Simulation summary

Formula, Symmetry, System, Method, Average outward breathing displacement of the defect's nearest neighbours [Å], Largest atomic shift in the host crystal [Å]
ZnO, F-43m, "neutral Zn vacancy, 32-atom simulation cell", DFT (PBE), 0.207, 0.207